crystal	symmetry	case	functional	result
Ti2NBr	P-6m2	F incorporated on the N sublattice (FN), under -1% of biaxial strain in the (0001) plane (on the ordered crystal's own axes), 1 in 9	PBEsol	density of states within about 0.4 eV of the Fermi level 0.613 states/eV per atom
Sn2S2SeTe	P3m1	under -2% of biaxial strain in the (0001) plane (on the ordered crystal's own axes)	PBE+D3(BJ)	density of states within about 0.4 eV of the Fermi level 0.295 states/eV per atom
ThRu2Ge2	I4/mmm	As incorporated on the Ge sublattice (AsGe), 1 in 10	r2SCAN+rVV10	density of states within about 0.4 eV of the Fermi level 0.422 states/eV per atom
hcp Ag	P63/mmc	neutral monovacancy (VAg), 36-atom cell	SCC-DFTB (tight binding)	density of states within about 0.4 eV of the Fermi level 0.350 states/eV per atom
C14 YOs2	P63/mmc	Hf incorporated on the Y sublattice (HfY), 8.33% Hf	WC	density of states within about 0.4 eV of the Fermi level 0.925 states/eV per atom
Hf3TiN4	Pmmm	W incorporated on the Hf sublattice (WHf) (site 1 of 2), 1 in 12	PBEsol	density of states within about 0.4 eV of the Fermi level 0.339 states/eV per atom
antiperovskite Mn3AlN	Pm-3m	C substituting for N, 25% C	PBE	density of states within about 0.4 eV of the Fermi level 0.738 states/eV per atom; spin polarisation near the Fermi level -22.63 %; net spin moment of the cell 11.48 μB; largest spin moment on one atom 0.987 μB
InSn2	P21	-	PBE	density of states within about 0.4 eV of the Fermi level 0.543 states/eV per atom
Mo6GaAl	Pm-3	-	PBE	density of states within about 0.4 eV of the Fermi level 0.438 states/eV per atom
ScCu2N2I	P-6m2	neutral Cu vacancy (VCu), 24-atom cell	LDA	density of states within about 0.4 eV of the Fermi level 0.722 states/eV per atom
Nb2VTiN4	P-3m1	neutral Nb on the vanadium site (Nb_{V}), 32-atom cell	revPBE	density of states within about 0.4 eV of the Fermi level 0.507 states/eV per atom
WMoB	P3m1	neutral B interstitial, 27-atom cell	PBEsol	density of states within about 0.4 eV of the Fermi level 0.415 states/eV per atom